Sm2RhAg (Fm-3m, cubic), (211) surface plane / r²SCAN / electron work function: 3.08 eV
α-thorium disilicide, (112) surface plane / r²SCAN / electron work function: 3.82 eV
Pd2Ga (Pnma, orthorhombic), (100) surface plane / r²SCAN / electron work function: 4.37 eV
Y4BiTe4 (P-3m1), (0001) surface / r2SCAN+rVV10 / electron work function: 4.86 eV
TlCd4O4 (I4/m, tetragonal), (231) surface plane / GGA-PBEsol / electron work function: 3.60 eV
InNb2O6 (P42/mnm, tetragonal), (110) surface plane / r²SCAN / electron work function: 4.54 eV
SrCu4Sn2 (I4/mcm), (100) surface / r²SCAN / electron work function: 2.97 eV
WRu3 (P63/mmc, hexagonal), (0001) surface plane / r²SCAN / electron work function: 4.67 eV
CaTaN2 (R-3m), (10-14) surface / r²SCAN / electron work function: 1.86 eV
PtTiO4 (Cmmm, orthorhombic), (010) surface plane / r2SCAN+U / electron work function: 6.34 eV
Sc3As2S (Immm, orthorhombic), (001) surface plane / GGA-PBEsol / electron work function: 3.52 eV
Sr2AlRhO6 (P63mc, hexagonal), (21-30) surface plane / r²SCAN / electron work function: 5.21 eV
FeIn (P4/mmm, tetragonal), (101) surface plane / r²SCAN / electron work function: 4.30 eV
Ti2Ta (I4/mmm, tetragonal), (105) surface plane / DFT-LDA / electron work function: 4.12 eV
LuGa2Al (Cmcm, orthorhombic), (110) surface plane / r²SCAN / electron work function: 3.47 eV
Y2RhAg (Fm-3m, cubic), (110) surface plane / GGA-PBEsol / electron work function: 3.35 eV